Simulation summary

- Ga substituting for As near the interface of Al2O3 with As-terminated GaAs(001), 9.4 Å into the GaAs from interface 2, the lower As-terminated (001) face of GaAs against Al2O3, at a site bonded to 4 Ga: HISS (remark: one site in one model; shallow levels aren't counted) stable defect charge at EF − EV = 0, with EV that of GaAs 1 e, stable charge state for the Fermi level at the GaAs conduction band minimum -2 e